Simulation summary

- CrMoCN in R3m: DFT (PBE) lattice parameter along the a axis 3.033 angstrom, lattice parameter c 14.57 angstrom, D_calc 7.465 g cm⁻³, average nearest-neighbour interatomic distance 2.048 angstrom
- PbBe3O4 in P-62c: DFT (PBE) atomic volume 11 Å^3/atom
- NbTiSi4 in C2/m, +1.5% biaxial strain parallel to (001): PET-OMat-S (machine-learned potential) atomic volume 15 Å^3/atom
- BaZrO2Cl2 in P4mm: DFT (PBEsol) me* 0.72 mₑ
- HgCdTe2 in R3m: DFT-LDA atomic volume 33 Å^3/atom
- TaCu in C2/m, +1% biaxial strain parallel to (010): DFT (PBE) longest Cu bond length in the first coordination shell 3.236 angstrom, ε⊥ (normal to the (010) plane) -1.182 %
- GeSi5N8 in R-3m, under 9 GPa: HSE06@PBE calculated energy gap 3.9 eV
- CaAl2ZrO6 in R32: GLLB-SC mh* (harmonic average over directions) 1.226 mₑ